Simulation summary

With r2SCAN+rVV10, we obtain for Pb2Cu2Cl7 (space group C2/m) an electron effective mass along [10−1] of 0.69 m0, an electron effective mass along a direction 19° from [101] of 2.1 m0 and an electron effective mass along [010] of 23 m0.